Calculated properties

At the LDA level, TiTaNb2 (F-43m) (on the lattice of TiTaW2) shows a mean density of states in a window of roughly ±0.2 eV centred on EF of 1.675 states/eV per atom and a ⟨vF⟩ of 4.355 10⁵ m/s. At the HSE06 level, VMoAs2 (P-3m1) (on the lattice of VMoP2) shows a mean density of states in a window of roughly ±0.2 eV centred on EF of 0.386 states/eV per atom and a ⟨vF⟩ of 4.668 10⁵ m/s.